(Zn, Nb) co-doped SrZrO3 perovskite (1 Zn and 2 Nb on Zr sites per 8 f.u.), lowest-energy configuration found, zero stress, space group P-1, pseudocubic axes with a ≤ b ≤ c
functional: PBEsol on r2SCAN+rVV10 geometries
remark: not checked against measurements
mean Sr Born charge Z* parallel to a: 2.53 e
average Born effective charge of Sr along the b axis: 2.50 e
average c-axis Born charge of strontium: 2.54 e
mean Zn Born charge Z* parallel to a: 2.73 e
average Born effective charge of Zn along the b axis: 2.96 e
average c-axis Born charge of zinc: 2.94 e